First-principles data

rhombohedral NbSe2H in R3m by rev-vdW-DF2 → electron effective mass 0.60 m_e